First-principles data

* orthorhombic Y$_2$NiRhGa$_4$ (Amm2): r²SCAN color coordinate L* 78, CIELAB a* 3, b* 7, chroma in the CIE L*a*b* colour space 8
* VWB2 (Amm2): r²SCAN elastic stiffness constant C$_{11}$ 628 GPa, elastic stiffness constant C$_{12}$ 185 GPa, elastic stiffness constant C$_{13}$ 172 GPa, elastic stiffness constant C$_{22}$ 563 GPa, elastic stiffness constant C$_{23}$ 201 GPa, elastic stiffness constant C$_{33}$ 634 GPa
* cubic Ra$_2$CeUO$_6$ (Fm$\bar{3}$m): r²SCAN+U atomic volume 18 Å3/atom
* Y2PdSn (Amm2): r²SCAN DOS at the Fermi level (SOC included) 0.48 per eV per atom